Simulation summary

## BeMg2SSe2 (space group Imm2)
optPBE-vdW results
electron band mass: 0.25 m0